DFT results

amorphous GaZnO_x (Ga/Zn = 1/1), Ga atom (neighbours O at 1.81, 1.82, 1.85 and 1.91 Å; nearest metal Zn at 2.97 Å; 4.33 Å from the defect) at an O vacancy (charge +1; the missing O was bonded to 3 Ga; nearest metals Ga at 1.6 Å, Ga at 1.9 Å, Ga at 2.7 Å, Zn at 3.2 Å and Zn at 3.2 Å) by HSE06 on r2SCAN geometries (remark: a learned potential made the glass; this form is never the stable one in HSE06) -> net s spin on the atom (in its PAW sphere) 0.001 electrons, net p spin on the atom (in its PAW sphere) 0.002 electrons, net d spin on the atom (in its PAW sphere) 0.001 electrons